DFT results

compound  case  functional  remark  result
one additional O atom incorporated in an amorphous W<sub>36</sub>Si<sub>14</sub>N<sub>50</sub> matrix  in one cell, at the most stable site, with nearby atoms Si 1.66, W 2.16, W 2.60, W 2.61 Å away, without zero-point energy  r2SCAN  not checked against measurements; a learned potential made the glass  solution energy per atom at the energetically most favourable site, relative to spin-triplet O<sub>2</sub>(g) -4.02 eV
one additional F atom incorporated in an amorphous Ti<sub>35</sub>Si<sub>22</sub>N<sub>43</sub> matrix  in one cell, at the most stable site, with nearby atoms Ti 1.99, Ti 2.10, N 2.69 Å away, without zero-point energy  RPBE on rescaled r2SCAN geometries  not checked against measurements; a learned potential made the glass  solution energy per atom at the most stable site relative to F<sub>2</sub> gas -4.09 eV
one additional H atom incorporated in an amorphous Ir<sub>45</sub>Ta<sub>55</sub> matrix  single-cell value, strongest binding site, Ta neighbor distances 1.90/1.94/1.97/2.29 Å, w/o ZPE  PBEsol on rescaled r2SCAN geometries  the same calculation in r2SCAN missed its lab check on diffusion barriers; a learned potential made the glass  solution energy per atom at the most stable site relative to H<sub>2</sub> gas -0.50 eV
one additional O atom incorporated in an amorphous Al<sub>60</sub>Ti<sub>40</sub> matrix  single-cell value, strongest binding site, Ti neighbor distances 1.96/1.96/1.98/1.99 Å, w/o ZPE  RPBE on rescaled r2SCAN geometries  not checked against measurements; a learned potential made the glass  solution energy per atom at the energetically most favourable site, relative to spin-triplet O<sub>2</sub>(g) -4.09 eV